Compound	Symmetry	Method	Theoretical min. direct gap [eV]	Theoretical SOC-corrected band gap [eV]	Theoretical min. direct gap (incl. SOC) [eV]
YBiO2F2	P-4m2	HSE06	4.40	2.70	3.84